Computed values

monoclinic Ga2O3, carbon replacing oxygen complexed with hafnium replacing gallium by PBE0 → E_bind for (C_O–Hf_Ga)^• formed from C_O^× + Hf_Ga^• (positive means attraction) -0.52 eV, E_bind for (C_O–Hf_Ga)′ formed from C_O′′ + Hf_Ga^• (positive means attraction) 0.70 eV
Rb2C6O4Br2·2H2O in P21/c, (101)-oriented surface, Rb (out of RbC2O2H) termination above Br, a half-occupied layer of H, O, C, C2O2H (out of RbC2O2H), RbC2O2H, C, O, Br, 2 H, Br, O, C, RbC2O2H and RbC2O2H by r²SCAN+rVV10 → mean in-plane tensile surface stress 0.2 N/m
PrErH2Cl4 in P-6m2, Mg on Er's site, in equilibrium with the phases into which the crystal would decompose by r²SCAN+rVV10 with HSE06 band edges → defect formation enthalpy with the Fermi energy at midgap 2.96 eV
Hf0.5Np0.5N in Fm-3m, random alloy by r2SCAN → ⟨dNN(Hf–N)⟩ 2.30 Å, ⟨dNN(Np–N)⟩ 2.43 Å
SrCuSn2 in Cmcm, dilute Si solute by r2SCAN (remark: it replaces Sn) → dissolution energy at saturation 0.53 eV, volume change ΔV -13.7 Å³ per solute atom
LaScSb in I4/mmm, (103) surface, ending in half a plane of Sc over Sb by r²SCAN+rVV10 → displacement of surface scandium atoms away from the middle of the slab -0.14 Å
Ti0.75Fe0.25B in Pnma, random alloy by r2SCAN → alloy mixing energy E_mix 20.9 meV per atom, regular-solution coefficient of the mixing energy 0.223 eV per shared site, crystal density 5.05 g/cm^3, departure of the cell volume from Vegard's law (positive if larger) 0.4 %
GaSe in P-6m2, arsenic replacing selenium, Wyckoff position 2i (2/3, 1/3, 0.15), at the chemical potential limit that most favours the defect by r²SCAN+rVV10 with HSE06 band edges → defect formation enthalpy with the Fermi energy at midgap 0.42 eV
Ca3Al2P4 in C2/c, lithium replacing calcium, crystallographic site 8f, atomic coordinates (0.12, 0.37, 0.97) by r²SCAN with HSE06 band edges → trap level Et − Ev (0/-1) 0.02 eV, trap depth Ec − Et (0/-1) 1.91 eV
Ag2GaAlTe4 in I-4, silicon replacing aluminum by HSE06 (remark: further charges may be stable) → trap level Et − Ev (+1/-1) 1.33 eV, trap depth Ec − Et (+1/-1) 0.31 eV
CaAu2F12 in P-4m2 by r²SCAN+rVV10 → computed Eg (monolayer) 2.40 eV, computed single-layer band gap including spin-orbit interaction 2.33 eV
TiSnO4 in Cm, neutral titanium-site vacancy, Wyckoff 2a, (x, y, z) = (0.34, 0, 0.82), Ti-rich chemical potentials by r2SCAN → change in total magnetization 0.0 μB
Ta9VO25 in I-4, oxygen-site vacancy, 8g position, fractional coordinates 0.18, 0.78, 0.01, growth environment where the defect forms most readily by r²SCAN with HSE06 band edges (remark: further charges may be stable) → formation energy (charge +2, Fermi level at VBM) -4.32 eV, formation energy (charge +1, Fermi level at VBM) -1.21 eV
MgTe0.979O0.021 in P63mc, random alloy by r²SCAN+rVV10 → ΔEf -1.05 eV atom⁻¹
Ir2Al5 in P63/mmc, (0001)-oriented surface, Al termination above 3 Al by r2SCAN → E_vac − EF 4.09 eV
hexagonal GaN, indium replacing gallium complexed with interstitial nitrogen by HSE06 (remark: In_Ga–N_i(-1) is lower with its parts further apart) → E_bind for (In_Ga–N_i)′ formed from In_Ga^× + N_i′ (positive means attraction) -0.28 eV